{"formula": "Li2PdSb", "sg": "F-43m", "case": "in the unit cell of Li2PdAl", "xc": "rev-vdW-DF2", "density of states within about 0.2 eV of the Fermi level [states/eV per atom]": 0.278, "mean Fermi velocity [10⁵ m/s]": 8.647}
{"formula": "AgSn2", "sg": "Fm-3m", "case": "in the unit cell of PtSn2", "xc": "PW91", "remark": "doubtful", "density of states within about 0.2 eV of the Fermi level [states/eV per atom]": 0.500, "mean Fermi velocity [10⁵ m/s]": 10.57}
{"formula": "CdAgSb", "sg": "F-43m", "case": "in the unit cell of MgAgSb", "xc": "revTPSS", "density of states within about 0.2 eV of the Fermi level [states/eV per atom]": 0.293, "mean Fermi velocity [10⁵ m/s]": 9.216}
{"formula": "breithauptite (NiSb)", "xc": "vdW-DF2", "density of states within about 0.2 eV of the Fermi level [states/eV per atom]": 0.691, "mean Fermi velocity [10⁵ m/s]": 5.323}
{"formula": "NbPd3", "sg": "I4/mmm", "case": "in the unit cell of NbNi3", "xc": "r2SCAN", "density of states within about 0.2 eV of the Fermi level [states/eV per atom]": 0.352, "mean Fermi velocity [10⁵ m/s]": 5.828}
{"formula": "fluorite-type AuIn2", "xc": "MS2", "density of states within about 0.2 eV of the Fermi level [states/eV per atom]": 0.327, "mean Fermi velocity [10⁵ m/s]": 11.97}
{"formula": "TiP-type ZrAs", "sg": "P63/mmc", "case": "-1% (0001) biaxial strain", "xc": "PBEsol", "density of states within about 0.2 eV of the Fermi level [states/eV per atom]": 0.290, "energy relative to the unstrained cell [meV/atom]": 2.199, "mean in-plane stress, positive in tension [GPa]": -1.854}
{"formula": "NbC", "sg": "P63/mmc", "case": "in the unit cell of NbN", "xc": "WC", "density of states within about 0.2 eV of the Fermi level [states/eV per atom]": 0.529}
{"formula": "NbMoN2", "sg": "Pmm2", "case": "in the unit cell of WMoN2", "xc": "PBE", "density of states within about 0.2 eV of the Fermi level [states/eV per atom]": 0.380, "mean Fermi velocity [10⁵ m/s]": 4.829}
{"formula": "body-centered cubic Mo", "xc": "PBE", "density of states within about 0.2 eV of the Fermi level [states/eV per atom]": 0.623, "mean Fermi velocity [10⁵ m/s]": 8.030}
{"formula": "purple plague (AuAl2)", "sg": "Fm-3m", "case": "+1% biaxial strain in the (001) plane", "xc": "WC", "density of states within about 0.2 eV of the Fermi level [states/eV per atom]": 0.304, "mean Fermi velocity [10⁵ m/s]": 10.76}
{"formula": "Pd2In3", "sg": "P-3m1", "xc": "PBEsol", "density of states within about 0.2 eV of the Fermi level [states/eV per atom]": 0.285, "Drude plasma energy (mean over directions) [eV]": 5.673, "Drude plasma energy (in the basal plane) [eV]": 6.069, "Drude plasma energy (along c) [eV]": 4.784, "resistivity times mean free path, ρλ (mean over directions) [10⁻¹⁶ Ω m²]": 14.56, "resistivity times mean free path, ρλ (in the basal plane) [10⁻¹⁶ Ω m²]": 13.03}
{"formula": "WHfC2", "sg": "P-6m2", "xc": "PBEsol", "density of states within about 0.2 eV of the Fermi level [states/eV per atom]": 0.619, "mean Fermi velocity [10⁵ m/s]": 3.292, "Drude plasma energy (mean over directions) [eV]": 4.345, "Drude plasma energy (in the basal plane) [eV]": 4.823, "Drude plasma energy (along c) [eV]": 3.182, "resistivity times mean free path, ρλ (mean over directions) [10⁻¹⁶ Ω m²]": 10.20}
{"formula": "RuCu2Al", "sg": "Fm-3m", "xc": "LDA+SOC", "density of states within about 0.2 eV of the Fermi level [states/eV per atom]": 0.607, "mean Fermi velocity [10⁵ m/s]": 3.673}
{"formula": "ordered Ta0.5Nb0.5Al", "sg": "Fm-3m", "case": "in the unit cell of TaNbMo2", "xc": "PBEsol", "density of states within about 0.2 eV of the Fermi level [states/eV per atom]": 1.023, "mean Fermi velocity [10⁵ m/s]": 4.097, "Drude plasma energy (mean over directions) [eV]": 5.958, "resistivity times mean free path, ρλ (mean over directions) [10⁻¹⁶ Ω m²]": 6.996}
{"formula": "TaTiC2", "sg": "P-6m2", "xc": "PBE", "density of states within about 0.2 eV of the Fermi level [states/eV per atom]": 0.296, "mean Fermi velocity [10⁵ m/s]": 5.925}
{"formula": "L12 Pt3Zn", "sg": "Pm-3m", "xc": "PBE", "density of states within about 0.2 eV of the Fermi level [states/eV per atom]": 0.911, "mean Fermi velocity [10⁵ m/s]": 4.253}
{"formula": "Ba", "sg": "Im-3m", "xc": "r2SCAN", "density of states within about 0.2 eV of the Fermi level [states/eV per atom]": 1.241, "mean Fermi velocity [10⁵ m/s]": 3.937, "Drude plasma energy (mean over directions) [eV]": 2.888, "resistivity times mean free path, ρλ (mean over directions) [10⁻¹⁶ Ω m²]": 25.63}
{"formula": "TaMoN2", "sg": "Pmm2", "xc": "r2SCAN", "density of states within about 0.2 eV of the Fermi level [states/eV per atom]": 0.375, "mean Fermi velocity [10⁵ m/s]": 4.540}
{"formula": "tetragonal CsO2", "sg": "I4/mmm", "case": "+3% biaxial strain in the (110) plane", "xc": "r2SCAN", "density of states within about 0.2 eV of the Fermi level [states/eV per atom]": 2.274, "mean Fermi velocity [10⁵ m/s]": 0.818, "Drude plasma energy (mean over directions) [eV]": 1.643, "resistivity times mean free path, ρλ (mean over directions) [10⁻¹⁶ Ω m²]": 14.90, "energy relative to the unstrained cell [meV/atom]": 7.330, "mean in-plane stress, positive in tension [GPa]": 1.394}
{"formula": "LiSnP", "sg": "P4/nmm", "xc": "r2SCAN", "density of states within about 0.2 eV of the Fermi level [states/eV per atom]": 0.428}
{"formula": "Ga3N2As", "sg": "P3m1", "xc": "LDA", "density of states within about 0.2 eV of the Fermi level [states/eV per atom]": 0.139}
{"formula": "AgCuAl", "sg": "F-43m", "xc": "LDA", "density of states within about 0.2 eV of the Fermi level [states/eV per atom]": 0.371, "mean Fermi velocity [10⁵ m/s]": 11.65, "shear modulus (Hill average) [GPa]": 10.32, "Young's modulus (Hill average) [GPa]": 30.04, "elastic constant C11 [GPa]": 127.2, "elastic constant C12 [GPa]": 102.0}
{"formula": "AgAl", "sg": "I41/amd", "xc": "PBEsol", "density of states within about 0.2 eV of the Fermi level [states/eV per atom]": 0.353, "mean Fermi velocity [10⁵ m/s]": 10.05, "Drude plasma energy (mean over directions) [eV]": 8.012, "Drude plasma energy (in the basal plane) [eV]": 8.282, "Drude plasma energy (along c) [eV]": 7.444, "resistivity times mean free path, ρλ (mean over directions) [10⁻¹⁶ Ω m²]": 8.508}